First-principles data

1. Mo(110) (clean surface), MoO2Cl2 adsorbed on a full inhibitor layer of 1,3-dimethylimidazol-2-ylidene (bound by IMe → C5H7N2* + ½ H2; 2.6 per nm²), slab cell with a surface area of 1.54 nm²: optB88-vdW//r2SCAN+rVV10 (remark: not checked against measurements; the inhibitors move aside, over an unknown barrier) molecular adsorption energy (negative if bound) -1.53 eV
2. one Ag atom on free-standing graphene with a six-atom hole (one ring) whose 6 rim atoms are replaced by O: r2SCAN+rVV10 (remark: not checked against measurements) barrier to pass through the sheet from where it lands 0.10 eV